Compound  Symmetry  Theory  Result
La8CoRhPt2  P2/m, No. 10  r2SCAN  mean Bader charge on lanthanum atoms 1.06 e; mean Bader charge on cobalt atoms -1.91 e; mean Bader charge on rhodium atoms -2.16 e; mean Bader charge on platinum atoms -2.21 e
CsCl-type LaAs  -  r2SCAN+rVV10  mean Bader charge on lanthanum atoms 1.56 e; mean Bader charge on arsenic atoms -1.56 e
Ag12GaAl3  P4/mmm, No. 123  r2SCAN  mean Bader charge on silver atoms -0.27 e; mean Bader charge on gallium atoms 0.25 e; mean Bader charge on aluminum atoms 1.01 e
MnSnSe3  P21/m  r2SCAN+rVV10  mean Bader charge on manganese atoms 1.16 e; mean Bader charge on tin atoms 1.20 e; mean Bader charge on selenium atoms -0.79 e
Mo3(PO4)4  P2_1/c, No. 14  r2SCAN+U  mean Bader charge on molybdenum atoms 2.50 e; mean Bader charge on phosphorus atoms 3.91 e; mean Bader charge on oxygen atoms -1.45 e
HfCo  Immm, No. 71  r2SCAN  mean Bader charge on hafnium atoms 1.39 e; mean Bader charge on cobalt atoms -1.39 e
Na2Ag2CaBr6  C2/m, No. 12  r2SCAN+rVV10  mean Bader charge on sodium atoms 0.87 e; mean Bader charge on silver atoms 0.54 e; mean Bader charge on calcium atoms 1.56 e; mean Bader charge on bromine atoms -0.73 e
RbCr(C2O4)2·2H2O  C2/m, No. 12  r2SCAN+U  mean Bader charge on rubidium atoms 0.92 e; mean Bader charge on chromium atoms 1.94 e; mean Bader charge on hydrogen atoms 0.66 e; mean Bader charge on carbon atoms 1.73 e; mean Bader charge on oxygen atoms -1.24 e
La2AgCuO2Te2  P-4m2, No. 115  r2SCAN  mean Bader charge on silver atoms 0.10 e; mean Bader charge on lanthanum atoms 2.02 e; mean Bader charge on copper atoms 0.28 e; mean Bader charge on oxygen atoms -1.36 e; mean Bader charge on tellurium atoms -0.85 e
Sr2ZnGa  P21/m  r2SCAN  mean Bader charge on strontium atoms 1.26 e; mean Bader charge on zinc atoms -1.02 e; mean Bader charge on gallium atoms -1.50 e
Hf5O2N5  C2/m, No. 12  r2SCAN  mean Bader charge on hafnium atoms 2.38 e; mean Bader charge on oxygen atoms -1.42 e; mean Bader charge on nitrogen atoms -1.82 e
SrBi3O4I3  I4mm  r2SCAN+rVV10  mean Bader charge on strontium atoms 1.57 e; mean Bader charge on bismuth atoms 1.78 e; mean Bader charge on oxygen atoms -1.27 e; mean Bader charge on iodine atoms -0.61 e